Calculated properties

| formula | space group | case | functional | remark | result | measured |
|---|---|---|---|---|---|---|
| hexagonal MnAl2Si | P63/mmc | - | WC | - | DOS near EF (about ±0.2 eV) 0.443 states/eV per atom | - |
| tetragonal Ti2AlSi | P4/mmm | - | r2SCAN meta-GGA | - | DOS near EF (about ±0.2 eV) 0.579 states/eV per atom; average vF 5.202 10⁵ m/s | - |
| tetragonal SrLa2Hg3 | P4/mmm | shear strain of +1.5% between the [100] and [001] directions | HSE06 hybrid DFT | - | DOS near EF (about ±0.2 eV) 0.770 states/eV per atom; strain energy Es 0.403 meV atom⁻¹; shearing stress 0.316 GPa | - |
| tetragonal SrAuIn2Ge | I4mm | - | MS-B86bl | - | DOS near EF (about ±0.2 eV) 0.271 states/eV per atom | - |
| Li2Zn3Al | R-3m | - | DFT (PBEsol) | - | DOS near EF (about ±0.2 eV) 0.272 states/eV per atom; Voigt–Reuss–Hill shear modulus 43.87 GPa; aggregate Young's modulus Y (VRH) 105.0 GPa; elastic stiffness constant C11 119.3 GPa; elastic stiffness constant C12 31.42 GPa; elastic stiffness constant C13 19.27 GPa | - |
| hexagonal V4In3 | P6/mmm | - | optB88-vdW | not the ground state; doubtful | DOS near EF (about ±0.2 eV) 1.171 states/eV per atom | - |
| Ti4Nb3 | R-3m | - | r2SCAN meta-GGA | - | DOS near EF (about ±0.2 eV) 1.372 states/eV per atom | - |
| rhombohedral Sc2SiTe | R-3m | under biaxial strain of +2% in the (10-10) plane, other dimensions fixed | TPSS | - | DOS near EF (about ±0.2 eV) 0.193 states/eV per atom; average vF 5.288 10⁵ m/s | - |
| RuNiCuGa | F-43m | - | LAK | - | DOS near EF (about ±0.2 eV) 0.942 states/eV per atom; average vF 3.270 10⁵ m/s | - |
| MoPt4 | I4/m | - | HSE06 hybrid DFT | - | DOS near EF (about ±0.2 eV) 0.649 states/eV per atom | - |
| rhombohedral HfNbC2 | R-3m | +3% biaxial strain parallel to (11-20) | MGGAC | doubtful: the average over energy may be far from the value at the Fermi level itself, and can even change the other way | DOS near EF (about ±0.2 eV) 0.318 states/eV per atom | - |
| rhombohedral nickel(II) telluride (NiTe) | R-3m | -1% uniaxial strain parallel to [1-100] | HSE06+D3(BJ) | - | DOS near EF (about ±0.2 eV) 0.470 states/eV per atom; average vF 7.246 10⁵ m/s; strain energy Es 0.070 meV atom⁻¹; uniaxial stress (+ tensile, − compressive) -0.322 GPa | - |
| L21 MnCo2Si | - | under biaxial strain of +1% in the (001) plane, other dimensions fixed | HSE06 hybrid DFT | - | DOS near EF (about ±0.2 eV) 0.255 states/eV per atom; spin polarization around the Fermi energy 36.77 %; maximum atom-resolved spin moment 3.514 Bohr magnetons; strain energy Es 3.149 meV atom⁻¹; mean in-plane stress σ∥ (positive = tensile) 4.465 GPa | unstrained MnCo2Si (L21, Fm-3m): ordered moment 3.6 μB (for Mn) |
| tetragonal HfScCu | P4/nmm | - | r2SCAN meta-GGA | - | DOS near EF (about ±0.2 eV) 1.182 states/eV per atom; free-carrier plasma energy averaged over all directions 3.673 eV; unscreened plasma energy in the basal plane 3.995 eV; direction-averaged ρλ 12.08 10⁻¹⁶ Ω m²; ab-plane ρ × λ 10.36 10⁻¹⁶ Ω m²; c-axis resistivity–mean free path product 18.09 10⁻¹⁶ Ω m² | - |
| rhombohedral In2Ga3Sb5 | R3m | - | DFT (PBEsol) | - | DOS near EF (about ±0.2 eV) 0.040 states/eV per atom; Voigt–Reuss–Hill shear modulus 24.75 GPa; aggregate Young's modulus Y (VRH) 63.18 GPa; elastic stiffness constant C11 82.59 GPa; elastic stiffness constant C12 30.93 GPa; elastic stiffness constant C13 26.05 GPa | - |
| tetragonal Au3Zn | I4/mmm | - | DFT (PBEsol) | - | DOS near EF (about ±0.2 eV) 0.309 states/eV per atom; average vF 10.96 10⁵ m/s; free-carrier plasma energy averaged over all directions 8.050 eV; unscreened plasma energy in the basal plane 7.593 eV; unscreened plasma frequency along c 8.893 eV; direction-averaged ρλ 8.976 10⁻¹⁶ Ω m² | - |